Simulation summary

Zr2Ta2WC5 (C2/m), neutral C vacancy (next to 2 Ta and 4 Zr), 30-atom cell, from the pure elements by DFT-HSE06 (remark: doubtful: it includes the strain energy of another functional's geometry) => E_f 0.47 eV
O6 Sr3 W1 (No. 148), Ta_{W} (site 1 of 2), substitution level 1/4 by DFT (LDA) => calculated largest energy gap near the Fermi level 3.265 eV, calculated HOMO-LUMO gap 0.000 eV
Ba5 S3 Se1 Te1 (No. 8) by DFT-r2SCAN => calculated band gap 2.27 eV
O8 Ru3 Ti1 (No. 10) by DFT-r2SCAN => a-axis lattice constant 4.533 Å, b 3.068 Å, c 9.014 Å
Ba2GaSe (Cmcm), (100) surface, 9.4 Å film by DFT-PBEsol => specific surface energy 0.60 J/m^2
Al5 As1 N4 (No. 8), In_{Al} (next to 4 N), substitution level 1/15 by DFT-HSE06 => density of states within about 0.4 eV of the Fermi energy 0.068 states/eV per atom
Al6 Ga4 P5 Sb5 (No. 1), V_{Sb}× (site 3 of 5), calculated in a cell of 40 atoms by r²SCAN+D4 (remark: doubtful) => total magnetization of the cell 0.111 μB, largest single-site spin moment (m_max) 0.027 μB
CaZnO2 (P3121) by MACE-MPA-0 (machine-learned potential) => E_f -2.25 eV per atom
Co4 Nb1 Pt1 (No. 216), V_{Pt}×, calculated in a cell of 24 atoms by DFT-PBEsol => density of states within about 0.4 eV of the Fermi energy 1.371 states/eV per atom, spin polarization around the Fermi energy -54.33 %, total magnetization of the cell 17.72 μB, largest single-site spin moment (m_max) 1.245 μB
Hf2Ta3 (C2/m) by DFT-PBEsol => E_f 0.11 eV per atom
B4 Cr1 W3 (No. 44) by DFT-r2SCAN => density of states within about 0.2 eV of the Fermi energy 0.394 states/eV per atom
Cd1 Se2 Te2 Zn3 (No. 8) by r²SCAN+D3(BJ) => calculated lowest direct band-gap energy E_dir 1.134 eV
MgHgZn6S4Se4 (Fmm2) by DFT-HSE06 => average distance between Mg and its 4 nearest neighbours 2.498 Å
Ca2 O7 Ru2 (No. 141), F_{O} (next to 2 Ru), substitution level 1/28 by DFT-PBEsol => ΔE_sub -1.48 eV
Sn8Se7S (P1) by r²SCAN+rVV10 => mean atomic volume 26.9 Å^3/atom
Al5Ga3Ge4O20 (P1) by PBEsol+D3(BJ) (remark: doubtful: it includes the strain energy of another functional's geometry) => E_mix (ref. Ga₂GeO₅ and Al₂GeO₅, both Pnnm) 0.569 meV atom⁻¹